First-principles data

| formula | symmetry | method | valence-band-edge spin splitting Δv (PBE) [meV] | conduction-band-edge spin splitting Δc (PBE) [meV] | Rashba parameter at the conduction band minimum (PBE) [eV Å] | uniaxial fraction of the spin texture at the conduction band minimum in PBE [%] | overall share of the conduction edge's spins on one axis in PBE [%] |
|---|---|---|---|---|---|---|---|
| Bi2InPSe3 | P3m1 | PBE with spin-orbit coupling | 128 | 289 | 2.42 | 50 | 50 |